Calculated properties

Within r²SCAN, TaWIr2 (Pmmm) is found to have a plasma frequency ωp of 7.22 eV, an rms Fermi velocity ⟨v_F²⟩^(1/2) of 7.16 ×10⁵ m/s, a ρ·λ of 7.21 ×10⁻¹⁶ Ω m², a minimum plasma frequency of 7.04 eV, a maximum plasma frequency of 7.41 eV and a product of resistivity and electron mean free path along the most favourable axis of 6.51 ×10⁻¹⁶ Ω m².
CsHTe (Amm2) was studied in r2SCAN+rVV10, where its energy above the convex hull equals 12 meV/atom, its atomisation energy per atom equals 2.60 eV atom⁻¹, its density ρ equals 4.16 g/cc and its ΔHf (incl. SOC) equals -0.722 eV atom⁻¹.
the nickel zinc germanide Ni2ZnGe2 (P-3m1) was studied in r²SCAN (remark: metallic, and in good metals electrons carry most of the heat), where its electronic thermal conductivity κe at 300 K estimated using the Wiedemann-Franz law equals 67 W/(m·K), its ratio of bulk to shear moduli (K/G) equals 2.40, its longitudinal speed of sound equals 5.19 km/s, its transverse wave speed cT equals 2.69 km/s, its mean acoustic wave velocity equals 3.01 km/s, its Debye temperature equals 374 K and its lower limit of lattice thermal conductivity equals 1.0 W/(m·K).
the barium copper sulfide BaCu3S3 (R-3) was studied in r²SCAN, where its barium electric field gradient (Vzz) equals -12.2 ×10²¹ V/m², its asymmetry parameter of the electric field gradient at Ba equals 0.00, its Ba quadrupolar coupling magnitude equals 69.8 MHz, its position of the highest-frequency peak in the barium NQR spectrum equals 34.9 MHz, its copper electric field gradient (Vzz) equals 1.38 ×10²¹ V/m² and its asymmetry parameter of the electric field gradient at Cu equals 0.20.
the cesium actinium protactinium sulfide Cs3Ac3PaS8 (R-3m) was studied in r2SCAN+rVV10, where its density of states effective mass for electrons equals 0.52 m_e, its electron effective density of states (Nc) at 300 K equals 9.4e+18 per cm³, its separation between the lowest conduction band and the next one of the same spin equals 0.30 eV, its E_CBM(opposite spin) − E_CBM equals 0.07 eV, its valence band DOS mass equals 9.5 m_e and its valence band effective density of states Nv at 300 K equals 7.3e+20 per cm³.
NaLiFeCl5 (C2/c) was studied in HSE06, where its calculated smallest direct band-gap energy Eg,dir equals 2.84 eV.
Within r²SCAN, the zinc indium oxide Zn3In2O6 (R3m) is found to have an electron eff. mass (ab plane) of 0.21 m_e and a c-axis electron effective mass of 0.20 m_e.
Within r2SCAN+rVV10, the indium telluride InTe2 (C2/m) is found to have a stiffness matrix element C11 of 52.6 GPa, a stiffness matrix element C12 of 18.9 GPa, a stiffness matrix element C13 of 14.5 GPa, a stiffness matrix element C22 of 81.7 GPa, a stiffness matrix element C23 of 16.9 GPa and a stiffness matrix element C33 of 31.0 GPa.
the sodium zinc manganese oxide Na2ZnMn2O6 (C2/m) was studied in r2SCAN+U, where its mean atoms-in-molecules (AIM) charge on Na equals 0.88 e, its mean atoms-in-molecules (AIM) charge on Zn equals 1.34 e, its mean atoms-in-molecules (AIM) charge on Mn equals 1.98 e and its mean atoms-in-molecules (AIM) charge on O equals -1.18 e.
the Ho-Ir-In compound Ho4IrIn (F-43m) was studied in r²SCAN, where its number of electrons outside the atoms per formula unit equals 0.02.
the thorium telluride Th7Te12 (P-6) was studied in r2SCAN+rVV10, where its orbital-resolved DOS at EF for Th 6d (eV⁻¹ per Th atom) equals 0.37, its orbital-resolved DOS at EF for Th 5f (eV⁻¹ per Th atom) equals 0.24, its orbital-resolved DOS at EF for Te 5s (eV⁻¹ per Te atom) equals 0.007 and its orbital-resolved DOS at EF for Te 5p (eV⁻¹ per Te atom) equals 0.033.
Cu2FeSbO6 (P1) was studied in r2SCAN+U, where its stiffness matrix element C11 equals 306 GPa, its stiffness matrix element C12 equals 146 GPa, its stiffness matrix element C13 equals 127 GPa, its stiffness matrix element C22 equals 273 GPa, its stiffness matrix element C23 equals 127 GPa and its stiffness matrix element C33 equals 265 GPa.
Within r2SCAN+rVV10, C2H4AgN5O5 (Cc) is found to have a mean Ag Bader volume of 19.5 Å³, a mean C Bader volume of 4.0 Å³, a mean O Bader volume of 14.6 Å³, a mean N Bader volume of 10.4 Å³ and a mean H Bader volume of 2.7 Å³.
Within r2SCAN+rVV10 shifted to the HSE06 gap, BrF2Hg2 (P-1) is found to have a direct absorption edge (α = 1 μm⁻¹) of 3.22 eV, a calculated E_onset − Eg of 0.41 eV, a direct absorption edge (α = 10 μm⁻¹) of 3.53 eV, an α_direct at λ = 589 nm of 0.00 per μm and an ideal solar conversion efficiency of a 0.5 micron thick PV cell without phonon-assisted absorption of 2.8 %.
GeHfSe3 (Pnma) was studied in r2SCAN+rVV10, where its hafnium electric field gradient (Vzz) equals -4.61 ×10²¹ V/m², its asymmetry parameter of the electric field gradient at Hf equals 0.46, its Hf quadrupolar coupling magnitude equals 376 MHz, its position of the highest-frequency peak in the hafnium NQR spectrum equals 78.8 MHz, its germanium electric field gradient (Vzz) equals -4.85 ×10²¹ V/m² and its asymmetry parameter of the electric field gradient at Ge equals 0.39.
Within r²SCAN, the vanadium tin silicide V6SnSi (Pm-3) is found to have a plasma frequency ωp of 3.20 eV, an rms Fermi velocity ⟨v_F²⟩^(1/2) of 2.26 ×10⁵ m/s, a ρ·λ of 12.1 ×10⁻¹⁶ Ω m² and a degree of spin polarization of the current of -18 %.
Within r²SCAN, the Pt-V-Al compound Pt2VAl (P4/mmm) is found to have a ΔEf of -0.86 eV atom⁻¹.
Within r²SCAN, U3CrSb5 (P63/mcm) is found to have an absolute local spin moment on U including SOC of 2.29 μ_B, an absolute local spin moment on Cr including SOC of 3.57 μ_B, an absolute local spin moment on Sb including SOC of 0.13 μ_B and a total spin magnetization with SOC of 10.62 μB per formula unit.
Within r²SCAN, the Sr-Ag-In compound Sr2AgIn6 (P-3m1) is found to have an Ag 4d orbital occupancy per atom of 9.8, an occupied Ag 4d band center relative to the Fermi level of -4.99 eV, an In 5s orbital occupancy per atom of 1.3, an occupied In 5s band center relative to the Fermi level of -5.18 eV, an In 5p orbital occupancy per atom of 2.2 and an occupied In 5p band center relative to the Fermi level of -2.58 eV.
Within r²SCAN, the lanthanum copper germanide La2Cu5Ge3 (Ibam) is found to have an absorption cross section per unit volume of a small sphere in water from 400 to 700 nm of 20 μm²/μm³ and an absorption cross section per unit volume of a small sphere in water from 700 to 1350 nm of 7.0 μm²/μm³.
Within r2SCAN+rVV10, K2MgCdSb2 (P-4m2) is found to have a mean K Bader volume of 23.8 Å³, a mean Mg Bader volume of 7.8 Å³, a mean Cd Bader volume of 24.6 Å³ and a mean Sb Bader volume of 53.9 Å³.
Eu2O7Pt2 pyrochlore was studied in r²SCAN, where its spontaneous magnetization equals 1.02 T and its DOS spin polarization at EF equals 91 %.
Within r²SCAN, the palladium selenide Pd8Se (I4/mmm) is found to have a mean atoms-in-molecules (AIM) charge on Pd of 0.01 e and a mean atoms-in-molecules (AIM) charge on Se of -0.05 e.
AsBaBeFO4 (Cc) was studied in r²SCAN, where its mean atoms-in-molecules (AIM) charge on Ba equals 1.72 e, its mean atoms-in-molecules (AIM) charge on Be equals 1.77 e, its mean atoms-in-molecules (AIM) charge on As equals 2.82 e, its mean atoms-in-molecules (AIM) charge on O equals -1.35 e and its mean atoms-in-molecules (AIM) charge on F equals -0.90 e.
Within r²SCAN, LaNRuSi (P4/nmm) is found to have a N quadrupolar coupling magnitude of 0.495 MHz and a position of the highest-frequency peak in the nitrogen NQR spectrum of 0.371 MHz.
C8H12N6NiO2S2 (P21/c) was studied in r2SCAN+rVV10, where its mean Ni Bader volume equals 8.5 Å³, its mean C Bader volume equals 9.3 Å³, its mean O Bader volume equals 16.0 Å³, its mean N Bader volume equals 18.7 Å³, its mean H Bader volume equals 6.5 Å³ and its mean S Bader volume equals 17.9 Å³.
Within r2SCAN+U, the iron tungsten oxide FeWO4 (Cmmm) is found to have a VB1–VB2 splitting in the spin channel of the VBM of 1.33 eV.
Within r2SCAN shifted to the HSE06 gap, Ca2Ge3O8 (C2/m) is found to have a long-wavelength index of refraction of 1.81, a clamped-ion dielectric permittivity ε(∞) of 3.27, an index of refraction n for 589 nm light of 1.83, a Δn (long-wavelength limit) of 0.030, a Δn(589 nm) of 0.031 and an Abbe number (νd) of 54.
HISZr (R3m) was studied in r2SCAN + SOC, where its band gap Eg including spin-orbit coupling (r2SCAN) equals 2.02 eV.
The 121Sb Mössbauer spectrum of KLiSb2Cl8 (P-1) was studied in r2SCAN+rVV10, where its isomer shift at Sb nuclei (InSb standard) equals -7.50 mm/s, its quadrupolar coupling constant at the Sb nucleus equals 6.84 mm/s, its antimony electric field gradient (Vzz) equals -15.6 ×10²¹ V/m² and its asymmetry parameter of the electric field gradient at Sb equals 0.63.
the sodium phosphide NaP7 (I41/acd) was studied in r²SCAN, where its density of states effective mass for electrons equals 2.9 m_e, its electron effective density of states (Nc) at 300 K equals 1.3e+20 per cm³, its E_CB2 − E_CB1 equals 0.00 eV, its hole eff. mass equals 3.0 m_e, its valence band DOS mass equals 5.4 m_e and its valence band effective density of states Nv at 300 K equals 3.2e+20 per cm³.
the La-Y-Al compound LaY5Al4 (P4/mmm) was studied in r²SCAN, where its hyperbolic bandwidth equals 0.00 eV and its mean imaginary dielectric constant ε₂ due to interband transitions at wavelengths of 800 to 2500 nm equals 34.